Calculated properties

[r²SCAN] O vacancy in a stack of monoclinic HfO₂(010) sandwiched between W(110) electrodes, with an excess of 5.6 O per nm², 4.6 Å from the electrode's outer plane at interface 2, in the monoclinic HfO2, at a site bonded to 3 Hf, 9.4×10¹³ per cm² (remark: one site in one model; not checked against measurements): formation energy at the Fermi energy of the electrode, using the O₂ molecule as the chemical potential reference = 6.39 eV, oxygen scavenging energy of this site, with the O ending as an interstitial in the electrode interior (negative = favorable) = 6.55 eV, E(O moved to nearer interface) − E(O at this site) = 2.52 eV
[r²SCAN] amorphous-phase InGaZnO₄, O atom (bonded to 2 In and 1 Zn; 3.72 Å from the defect) at an O vacancy holding two H (charge +2; as one H on metal and a hydroxyl; the missing O was bonded to 3 In; nearest metals In at 2.0 Å, In at 2.1 Å, In at 2.3 Å, Zn at 3.1 Å and In at 3.2 Å) (remark: such values missed their lab check; a learned potential made the glass): ¹⁷O quadrupolar coupling constant C_Q = 3.25 MHz, EFG asymmetry parameter η = 0.18
[r²SCAN] Σ35 (513)[11-2] symmetric tilt grain boundary in diamond-cubic Si: distance from the center of the largest interstitial hole to the nearest nucleus = 2.73 Å
[ωB97M-V/C-PCM//B3LYP-D4] solution-phase oxidation by HO₂⁻ of the Si–Si linkage in Si(SiH₃)F₂–SiH₃ (a cluster mimicking silicon, with water as solvent), 3 further explicit waters, etchant at 1 mol/L, multistep oxidation (remark: this method missed its lab check): Gibbs energy of the fourth transition state relative to the separated reactants (Si-O forms, Si-Si breaks, O-O breaks and H transfer, 25 °C) = -25.2 kJ/mol, Gibbs free energy of the product complex relative to the separated reactants at 25 °C = -604.1 kJ mol⁻¹
[r2SCAN+rVV10] bare copper (111) facet, etch step CH3F(g) → CH3 (on 3 Cu) + F (on 3 Cu) (CH3F breaking its C-F bond), 0.88 nm² cell: ZPE correction to Ea (from the adsorbed state) = -0.14 eV, ZPE correction to the transition-state energy (vs. separated reactants) = -0.11 eV, zero-point energy contribution to the adsorption energy prior to reaction = 0.03 eV, ZPE correction to the reaction energy (separated reactants → product) = -0.08 eV
[transition-state theory on r2SCAN+rVV10] amorphous Al₂O₃ film surface with an areal OH density of 7.2/nm², reaction [C3H7O]* + Mo(CO)6 → [C3H7O]Mo(CO)5* + CO at a full inhibitor layer of isopropanol (bound by iPrOH + OH* → C3H7O* + H2O; 3.6 per nm²), less one molecule per cell,, 1.11 nm² cell, gas at 10 Pa (remark: not checked against measurements; one patch of a glass that a learned potential made; the slab has a lower form; with estimated vibrations): Arrhenius activation energy for reaction from the adsorbed state (250 °C) = 1.38 eV, log10(ν / s⁻¹) of the reaction out of the adsorbed state at 250 °C = 12.4, log10 of the rate constant from the adsorbed state in s⁻¹ at 250 °C = -0.9, decadic logarithm of the reverse reaction rate constant, k in s⁻¹, at 250 °C = 8.9, log10 of the reaction probability at 250 °C = -11.7
[ωB97M-V/C-PCM//B3LYP-D4 with no outer waters] aqueous-phase ligand substitution [Mn(H₂O)₆]²⁺ + C₆H₄O₂²⁻ → [Mn(C₆H₄O₂)(H₂O)₄] + 2 H₂O, ligand, in any protonation state: catecholate (remark: the same calculation in ωB97M-V/SMD missed its lab check): base-10 logarithm of the binding constant K at 25 °C = 31.7
[transition-state theory on r2SCAN+rVV10] clean (0001) surface of ruthenium, reaction EtI → I* + C2H5* (EtI = iodoethane), 1.01 nm² cell, gas at 10 Pa (remark: this method missed its lab check on sticking probabilities; with estimated vibrations): log10(ν / s⁻¹) of the reaction out of the adsorbed state at 250 °C = 13.5, log10 of the rate constant from the adsorbed state in s⁻¹ at 250 °C = 12.3
[rev-vdW-DF2] α-cristobalite SiO2(101) with 4.9 single silanols per nm², band of the antisymmetric Mo-Cl stretch of Cl bonded to Mo (one mode per cell) at the reacting site after the step O-MoCl4* + NH3 → O-MoCl3(NH2)* + HCl (earlier: MoCl5 binds at O-H and loses Cl as HCl), 1.6 nm² cell (remark: such values missed their lab check in r2SCAN+rVV10; the product may have lower forms): band position (harmonic approximation) = 406 1/cm
[r²SCAN] AlN, (Nᵢ–Nᵢ) defect complex, charge -2: Bader atomic charge at a single Al site (distance to defect centre: 2.7 Å) = 2.41 e, Bader atomic charge at a single N site (distance to defect centre: 2.8 Å) = -1.65 e, mean QTAIM charge q(Al) of 2 atoms 2.9 Å from the centre of the defect = 2.42 e, Bader atomic charge at a single N site (distance to defect centre: 3.1 Å) = -2.35 e, Bader atomic charge at a single Al site (distance to defect centre: 3.2 Å) = 2.42 e, mean QTAIM charge q(N) of 2 atoms 3.8 Å from the centre of the defect = -2.39 e
[RPBE + dilute-defect thermodynamics] Hf₂Si (space group I4/mcm, #140), 0.2 at.% excess Hf (remark: the same calculation in r2SCAN missed its lab check on diffusion in compounds): Q_eff for basal-plane diffusion via Hf vacancies at 300 °C, E_f + Em = 6.41 eV
[r2SCAN (VASP)] GaAs (space group F4̄3m, #216), As-site Sn at the (111) ISF, charge -1, relative to its site in the bulk on the polar fault's lower-energy side (remark: not checked against measurements; uncertain by about 0.005 eV from the potential step across the fault): segregation energy E_seg (negative if favourable) in locally hexagonal stacking, 0.4 Å from the fault centre on the anion-face side = -0.015 eV, site energy at 2.9 Å from the fault center toward the cation face (hexagonal stacking) = -0.013 eV, relative energy of the site in a cubic-stacked layer 3.7 Å from the fault centre towards the anion-terminated face = 0.000 eV, relative energy of the site in a cubic-stacked layer 10.2 Å from the fault centre towards the anion-terminated face = -0.001 eV
[ωB97X-D3(BJ)] gaseous ZrFCl2, name: dichlorofluorozirconium: harmonic normal-mode frequency no. 1 of 6 counted from the lowest = 64 1/cm, harmonic normal-mode frequency no. 2 of 6 counted from the lowest = 90 1/cm, harmonic normal-mode frequency no. 3 of 6 counted from the lowest = 134 1/cm, harmonic normal-mode frequency no. 4 of 6 counted from the lowest = 384 1/cm, harmonic normal-mode frequency no. 5 of 6 counted from the lowest = 434 1/cm, harmonic normal-mode frequency no. 6 of 6 counted from the lowest = 668 1/cm
[r2SCAN+rVV10//rev-vdW-DF2] bond scission step CH₃CCH* → CH₃CC* + H* on the Al/Ni-terminated (110) facet of NiAl decorated with Al adatoms at 12.8 nm⁻², 0.94 nm² cell (remark: not checked against measurements): ΔE_rxn (species adsorbed separately) = 0.92 eV
[LDA] polar orthorhombic (Pca21) Hf₀.₂₅Zr₀.₇₅O₂ with Ge on 6.25% of the cation sites, stress-free, one quasi-random Zr23Hf7Ge2O64 cell, uniform polarization reversal with oxygen crossing the cation planes, through Pbcm (remark: the same calculation in r2SCAN+rVV10 missed its lab check; real films switch at far lower fields): intrinsic coercive field from the maximum slope of the switching path, forward = 16.9 MV/cm, intrinsic coercive field for backward switching, from the steepest slope of the energy path = 16.9 MV/cm
[transition-state theory with Eckart tunneling on ωB97M-V//ωB97X-D3(BJ)] gas-phase reaction HfCpCl3 + SiH(NH2)3 → HfHCpCl2 + SiCl(NH2)3, second reactant: a molecular model of a hydride on nitride; surface modeled: silicon nitride (remark: not checked against measurements; another of the model's groups binds in the highest saddle, which may lie too low): base-10 logarithm of the high-pressure-limit probability of reaction per collision at 100 °C = -10.2, base-10 logarithm of the high-pressure-limit probability of reaction per collision at 200 °C = -9.2, base-10 logarithm of the high-pressure-limit probability of reaction per collision at 300 °C = -8.9, base-10 logarithm of the high-pressure-limit probability of reaction per collision at 400 °C = -8.7
[one-shot HSE06 on r2SCAN+rVV10 orbitals and geometries] unsupported 8-cation-layer (011) slab cleaved from ferroelectric o-ZrO₂ (Pca21), polar axis c, in-plane lattice relaxed, with areas as cut, with 1 × (OH⁻ added on the positive face and H⁺ added on the negative face) per 38 Å² cell (remark: not checked against measurements; sensitive to the arrangement of H; the k-mesh can miss a band edge): bulk-referenced electron affinity (positive polarization face) = 2.29 eV, E_vac − E_CBM(bulk) at the negative polar face = 1.44 eV
[rev-vdW-DF2] CH surface species on a NbSi₂(101̄2) slab with silicon termination (remark: this method missed its lab check): ΔEf [CH₄(g)/H₂(g) reference] = 0.73 eV
[r2SCAN+rVV10] clean (100)-oriented TiN surface, MoO2Cl2 adsorbed on a full inhibitor layer of 3-hexyne (bound by hexyne → C6H9* + ½ H2; 2.8 per nm²), less one molecule per cell,, 1.78 nm² cell (remark: its electronic state is in doubt): nearest-neighbour distance from the molecule's O to surface Ti = 1.87 Å, nearest-neighbour distance from the molecule's Mo to surface N = 2.02 Å, precursor Mo height relative to the top of the undisturbed layer (highest heavy atom) = -2.7 Å, sum of the Bader net atomic charges over the adsorbed molecule = -1.63 e
[transition-state theory on r2SCAN+rVV10] organosilicate glass (SiCOH) with 25% of its bridges as Si-CH₂-Si (Si₃₂C₁₆O₄₈H₃₂ model), one H2O molecule, at one cell's bottleneck, in a ring of 8 Si, 2 C and 6 O atoms, centred 1.51 Å from the nearest atom of the undisturbed glass, closest contact H to O 1.78 Å (remark: not checked against measurements; the glass is a bond-switching model; may hold only below about 10^4 Pa; uncertain by an order of magnitude or more; a real film may be far more permeable): decimal logarithm of the permeability P (mol m⁻¹ s⁻¹ Pa⁻¹) of that simulation cell in the dilute-gas limit at 25 °C = -16.1
[r2SCAN+rVV10] wurtzite GaN with 33.3% La on the cation sublattice, (0001) film at -2% biaxial strain, one quasi-random Ga32La16N48 cell: crystallographic density = 6.441 g/cm^3, effective polar optical phonon frequency in the plane normal to c = 372 1/cm, effective polar phonon frequency along c = 358 1/cm
[r2SCAN ΔSCF on r2SCAN+rVV10 geometries] Mo(110), with half a layer of O in threefold hollows (2×1), Cl atom (bonded to Mo; Cl-Mo 2.23 Å; one of 2 alike) of intact adsorbed MoCl5, coverage 0.89 per nm² (remark: not checked against measurements; partly dissociated, with a bond stretched by over 18%; at best metastable, as a reacted form is lower): Cl 2p3/2 binding energy shift relative to Cl bonded to H in gas-phase HCl (work function of the adsorbate-free surface added) = -4.14 eV, initial-state component of the Cl 2p3/2 binding energy shift with respect to Cl bound to H in gaseous HCl, vacuum-referenced by adding the adsorbate-free surface's work function = 0.20 eV, Cl 2p3/2 BE shift due to final-state effects, referenced to Cl bound to H in HCl vapor (WF of the adsorbate-free surface added to the BE) = -4.34 eV
[ωB97M-V//ωB97X-D3(BJ)] the gas-phase dissociation B(CF3)3⁺ (rearranged) → B(CF3)2⁺ (rearranged) + CF3 (remark: not checked against measurements; the ion is at best metastable): reaction energy for dissociation at 0 K = -0.31 eV
[RPBE//rev-vdW-DF2] dissociation of adsorbed Mo(NH₃)F₆ into adsorbed Mo(NH₃)F₅ and F on Mo/N-terminated β-Mo₂N(001) (remark: this method puts whole depositions too far uphill): ΔE_rxn (species adsorbed separately) = -0.31 eV